Simulation summary

Q: What does TM give for ZrPb in Cmcm (remark: doubtful: it includes the strain energy of another functional's geometry)?
A: The E_f is -0.15 eV/atom.

Task: estimate the DFT-r2SCAN result for hexagonal BaHfAs2 in P6_3/mmc, No. 194.
Answer: mean density of states in a window of roughly ±0.2 eV centred on EF 0.141 states/eV per atom

Q: What does DFT-r2SCAN give for PtAu2AgIn2 in R3m (at 6 GPa)?
A: The a is 4.070 Å, the c lattice constant is 25.26 Å, the ρ is 12.73 g/cm³, the mean NN distance is 2.706 Å, the minimum distance from Au to its nearest neighbors is 2.683 Å and the largest Au–ligand distance in the first coordination shell is 2.892 Å.

Task: estimate the HSE06+D3(BJ) result for trigonal C6H16ClN in P31c, No. 159 (at p = 0.5 GPa).
Answer: computed band gap 7.28 eV

Task: estimate the DFT-PBEsol result for hexagonal Y3Ni2MnAl3 in P-62m, No. 189 (120° magnetic spiral).
Answer: largest on-site spin moment 2.542 Bohr magnetons

Q: What does OFR2 give for monoclinic ScPS2 in C2/c, No. 15?
A: The mean density of states in a window of roughly ±0.2 eV centred on EF is 0.413 states/eV per atom.

Task: estimate the DFT-PBEsol result for Cs3SO4Br in P-43m.
Answer: lowest Γ-point phonon frequency excluding acoustic modes (imaginary reported as negative) -44.25 1/cm, ε∞ (isotropic average) 2.401, isotropically averaged refractive index n(λ → ∞) 1.550 and Δn (ne − no) 0.000

Q: What does DFT (LDA) give for Ga3AlBSb5 in R3m (+3% biaxial strain in the (0001) plane, other dimensions held)?
A: The mean density of states in a window of roughly ±0.2 eV centred on EF is 0.050 states/eV per atom.

Task: estimate the PET-MAD-S 1.6+D3(BJ) (machine-learned potential) result for monoclinic BaSrNH in Cm, No. 8.
Answer: atomic volume 20.9 Å³/atom

Task: estimate the PET-OMat-S (machine-learned potential) result for monoclinic Cu3AuZn in C2/c, No. 15.
Answer: atomic volume 13.6 Å³/atom

Task: estimate the DFT-PBEsol result for tetragonal K4Cd4As2BiSb in I4mm, No. 107 (remark: doubtful: the gap is so narrow that the bands may be crossed or inverted).
Answer: computed band gap 0.02 eV

Q: What does LAK give for tetragonal SrMoO4 in I4_1/amd, No. 141?
A: The CBM effective mass is 1.18 m_0.